Calculated properties

compound  symmetry  theory  cell volume per atom [Å³/atom]
Zr<sub>3</sub>Al<sub>2</sub>N  No. 213  r2SCAN meta-GGA  16.8